[HSE06 hybrid DFT] Sn₄Sr in Cmcm, r²SCAN meta-GGA geometry, axes labelled b, c, a from longest to shortest: average carrier speed at the Fermi level = 9.55 ×10⁵ m/s
[r²SCAN+SOC] Ga₃Pd₅ in Pbam, r2SCAN-relaxed structure, c < a < b: average carrier speed at the Fermi level = 4.90 ×10⁵ m/s
[r²SCAN+SOC] Cu₂LuSi₂ in I4/mmm, relaxed using the r2SCAN functional: average carrier speed at the Fermi level = 8.74 ×10⁵ m/s
[DFT (PBEsol)] Sc₅Si₃ in P6₃/mcm, relaxed using the r2SCAN functional: average carrier speed at the Fermi level = 2.06 ×10⁵ m/s
[LAK] AlY₂Ge₃ in Pnma, r2SCAN cell and atomic positions, with c > a > b: average carrier speed at the Fermi level = 4.78 ×10⁵ m/s
[LAK] CrB-type strontium monosilicide in Cmcm, r2SCAN-relaxed structure, c < a < b: average carrier speed at the Fermi level = 4.64 ×10⁵ m/s
[HSE06 hybrid DFT] Ga₃Zr₂ in Fdd2, r2SCAN-relaxed structure, c < a < b: average carrier speed at the Fermi level = 5.20 ×10⁵ m/s
[LAK] InRhLi₂ in F4̄3m, relaxed using the r2SCAN functional: average carrier speed at the Fermi level = 8.60 ×10⁵ m/s